Computed values

Cd5S4Te in I-4m2 by DFT (PBEsol) → electron effective mass 0.08 m0
Ru4Ge3Sn in R3, no. 146, (0001) in-plane biaxial strain of +0.8% by MACE-MPA-0 (machine-learned potential) → atomic volume 16 Å³/atom
Ti8CN3 in P2/m, no. 10, pressure: 9 GPa by DFT (r2SCAN) → distance from titanium to the furthest atom in its first coordination sphere 2.074 Å, relative change in volume ΔV/V0 -3.888 %
Cd3GaN in Pm-3m, no. 221 by LAK → atomic volume 21 Å³/atom
BN, sheet, +0.75% biaxial strain in its plane by DFT-LDA → EA 1.8 eV
GeSc2Se2Te2 in I-4m2, no. 119 by WC → E_f -1.0 eV per atom
Mg3SbBi in P3m1, no. 156, (0001) in-plane biaxial strain of -1.6% by DFT (PBEsol) → a 4.530 Å, unit-cell parameter c 7.328 Å, calculated density 5.148 g/cc, mean nearest-neighbor separation 2.884 Å, minimum first-shell distance around Bi 2.858 Å, distance from bismuth to the furthest atom in its first coordination sphere 3.092 Å
VCrSi2 in P21, no. 4 by vdW-DF → E_f -0.2 eV per atom